Computed values

formula; symmetry; case; functional; remark; substitution energy [eV]
bridgmanite (MgSiO3); -; Ge(Mg) center, 1 out of 8; r²SCAN; -; 6.2
MnPd9Au2; No. 123; Ni(Au) center, 1 out of 8; r2SCAN+rVV10; doubtful: it includes the strain energy of another functional's geometry; 0.4
n = 2 Ruddlesden–Popper Sr3Ti2O7; -; W(Sr) center (12-fold site), 1 out of 12; r²SCAN; -; 8.8
Sb2Se2Te; No. 160; Si(Te) center, 1 out of 7; MACE-MPA-0 (machine-learned potential); doubtful: it includes the strain energy of another functional's geometry; 1.7